DFT results

formula; symmetry; functional; net magnetization [T]
Cl4Cs2O2Pu; C2/m; r2SCAN+rVV10; 0.092